Computed values

1. Al on Hf's site in a stack of monoclinic HfO2(010) between TiN(001) electrodes, 5.7 Å from the electrode's outer plane at interface 1, in the monoclinic HfO2, at a site bonded to 6 O, 9.4×10¹³ per cm²: HSE (remark: one site in one model; includes another atom's leaving its site; the charge is unsure) defect charge state q at the Fermi level of the electrode -1 e